Computed values

formula & symmetry & case & theory & VBM depth below vacuum [eV] \\
\hline
BaNbO$_3$(10-11) surface & P6$_3$/mmc & terminated by BaO over Nb, from the bulk band edges & DFT (r2SCAN) & 2.2 \\